Simulation summary

FeNa2GeS4 [I-4] by r2SCAN shifted to the HSE06 gap -> onset of direct absorption at 1 per μm 2.84 eV, computed onset above band gap 0.05 eV, onset of direct absorption at 10 per μm 2.87 eV, direct absorption at 589 nm 0.00 per μm, efficiency of an ideal solar cell 0.5 μm thick by direct absorption 6.3 %